Simulation summary

(10-11) Ti2Se3 surface [#167], film thickness 5.2 Å by LDA (remark: doubtful: it includes the strain energy of another functional's geometry) => E_surf 0.68 J m-2
(110) IrTaTi2 surface [#123], film thickness 4.4 Å by r2SCAN => average nearest-neighbor distance ⟨d_NN⟩ 2.590 Å, slab thickness between the outermost nuclei 2.357 Å, minimum nearest-neighbour distance 2.553 Å
(100) MnCoS3 surface [#11], film thickness 11.3 Å by PBEsol+SOC => E_vac − E_F 5.48 eV
chalcopyrite GaCuS2 by HSE06 => computed largest energy gap near the Fermi level 2.147 eV, computed E_LUMO − E_HOMO 2.147 eV [experimental value: band gap = 2.38 eV (chalcopyrite, 298 K)]
NiAl5 [P4/mmm], (110) surface, 3.9 Å film by HLE17 => E_vac − E_F 5.05 eV
Pd2PtLa2 [#71] by MACE-MPA-0 (machine-learned potential) (remark: without LO-TO splitting) => highest optical phonon frequency at Γ 152 cm^-1
Ni5Rh4Fe4 [#2], neutral antisite Ni on the Rh sublattice (Ni_Rh), supercell size: 26 atoms by r2SCAN => electronic DOS in a window of about ±0.4 eV centered on the Fermi energy 0.672 states/eV per atom, spin polarization around the Fermi energy -42.87 %, net spin magnetisation per cell 39.15 Bohr magnetons, largest local magnetic moment (spin contribution) 3.273 Bohr magnetons
VNbTaN3 [#156], C on the N site (C_N) (next to 3 Nb and 3 Ta), doped with 16.7% carbon by revTPSS => electronic DOS in a window of about ±0.4 eV centered on the Fermi energy 0.326 states/eV per atom
α-WO3 [#129], Lu on the W site (Lu_W), 1 in every 8 substituted by PBEsol (remark: doubtful: the moment doesn't fit the electron count, so bands are partly filled on this k-mesh) => net spin magnetisation per cell 1.96 Bohr magnetons, largest local magnetic moment (spin contribution) 0.810 Bohr magnetons
Al4Au3PtLa2 [#115], neutral La vacancy (V_La), 30-atom cell, chemical potentials of the pure elements by r2SCAN => defect formation enthalpy ΔH_f 4.17 eV
Nb3TaS8 [#160] by optPBE-vdW => computed bandgap energy 0.00 eV
Cu9NiPt2 [#65], neutral antisite Ni on the Cu sublattice (Ni_Cu) (site 2 of 4), supercell size: 24 atoms by HSE06 => electronic DOS in a window of about ±0.4 eV centered on the Fermi energy 0.343 states/eV per atom
IrSnTe4 [C2/m] by PBEsol => formation energy -0.23 eV atom⁻¹
SnAuAg2 [#63] by r2SCAN => formation energy 0.03 eV atom⁻¹
(001) MoZrSi surface [#62], film thickness 16.3 Å by r2SCAN => E_vac − E_F 4.09 eV
Cu2SbPS6 [#8] by MACE-MPA-0 (machine-learned potential) => highest Γ-point phonon frequency of the simulation cell 476.9 cm^-1
(001) MoNb2 surface [#139], film thickness 9.7 Å by r2SCAN => E_vac − E_F 3.77 eV
(110) FeHfScMg surface [#99], film thickness 4.3 Å by HSE06 => E_vac − E_F 3.60 eV
Cs2VF4 [I4/mmm], (001) surface, 7.3 Å film by r2SCAN+D3(BJ)-ATM (remark: not the ground state; doubtful) => computed bandgap energy 0.69 eV
(11-20) Ni5Pt3 surface [#160], film thickness 6.6 Å by PBEsol => magnetization M 0.58 μB per atom
YPd2Sn [P63/mmc] by HSE06 (remark: doubtful: it includes the strain energy of another functional's geometry) => formation energy -1.07 eV atom⁻¹
TiNb2Se6 [#12], two-dimensional structure, 1L by MS-PBEl => E_vac − E_F 4.96 eV
Ti6C5F [#12], neutral C vacancy (V_C) (site 2 of 3), supercell size: 36 atoms by BEEF-vdW => electronic DOS in a window of about ±0.4 eV centered on the Fermi energy 0.367 states/eV per atom
(110) Ag4NiSc5 surface [#123], film thickness 9.3 Å by PBEsol => electronic DOS in a window of about ±0.2 eV centered on the Fermi energy 0.984 states/eV per atom
Y6Ge3Se2Te [#12], neutral Se vacancy (V_Se), supercell size: 36 atoms by r2SCAN+D3(BJ)-ATM => electronic DOS in a window of about ±0.4 eV centered on the Fermi energy 0.229 states/eV per atom
(110) Mo9W surface [#123], film thickness 8.9 Å by r2SCAN+SOC (remark: doubtful: it includes the strain energy of another functional's geometry) => E_surf 3.09 J m-2
Sc2HfCu, (110) film, about 9 Å thick (on the ordered crystal's own axes), with Mn for the outermost Cu by PBEsol => E_vac − E_F 3.55 eV
Fe2B [I4/mcm] by HSE06 => computed bandgap energy 0.00 eV [experimental value: band gap = 0 eV (a metal, no gap)]
stannite-type HgCu2GeS4, Mn on the Cu site (Mn_Cu), 1 in every 8 substituted by r2SCAN (remark: doubtful: the moment doesn't fit the electron count, so bands are partly filled on this k-mesh) => net spin magnetisation per cell 4.531 Bohr magnetons, largest local magnetic moment (spin contribution) 4.274 Bohr magnetons
Pd2Pt5Y [#55], Li on the Pd site (Li_Pd), 1 in every 8 substituted by PBEsol => energy of substitution -0.80 eV
(100) MgTe surface [#136], film thickness 11.6 Å by WC => electron affinity (EA) 3.54 eV
SrLiAs [#62] by HSE06 => formation energy -1.15 eV atom⁻¹